Simulation summary

Yb₃SbIBr₂ in P4/mmm / r2SCAN+rVV10 / Re εr at 633 nm wavelength 6.3 / imaginary part of the dielectric function at 633 nm 2.6
Sr5Ag2N in Fmmm / r2SCAN+rVV10 (remark: elastically unstable) / C44 -2.0 GPa / C55 10.9 GPa / C66 20.6 GPa